We ran r2SCAN on HSE06 geometries on germanium at a substitutional site neighboring tellurium at a substitutional site in diamond cubic Si (charge +1, spin 1/2, about C3v symmetry, nucleus: Si with 4 Si at 2.35 to 2.36 Å, 10.06 Å from the atom with the most spin, mean of 3 alike) (remark: probably depends on the cell's size; sensitive to the k-mesh; the isotropic part lacks core polarization) and found that its A_iso(²⁹Si) is -16.2 MHz and its A_dip(²⁹Si) (A∥ = A_iso + 2A_dip) is -0.29 MHz.

We ran HSE on an osmium substitutional on silicon in 4H-SiC (P63mc, hexagonal) (4H polytype, charge -1, spin 1/2, on the hexagonal site of Si, about Cs symmetry, nucleus: Si with 4 C at 1.87 to 1.90 Å, 3.09 Å from the atom with the most spin) (remark: the isotropic part lacks core polarization) and found that its A_iso(²⁹Si) is -24.3 MHz and its A_dip(²⁹Si) (A∥ = A_iso + 2A_dip) is -1.43 MHz.